Simulation summary

According to LAK on r2SCAN geometries, InGaZnO4 (R3m) with Pb on 25% of the Zn sites (3.1×10²¹ cm⁻³) (crystal with Ga and Zn in separate layers, periodic array of neutral dopants, at the undoped r2SCAN lattice, site symmetry m, no spin-orbit coupling) (remark: not checked against measurements; the host is distorted throughout the cell) has a calculated mean Pb s-like gap-state energy above the VB edge of 1.62 eV, a calculated Pb s gap-state band bottom, measured from the valence-band maximum of 1.10 eV, a calculated upper limit of the Pb s impurity level in the bandgap, referenced to the VBM of 1.80 eV, a percentage occupation of the Pb s level in the gap of 100 % and a Pb-projected weight of the Pb s-derived gap state of 30 %.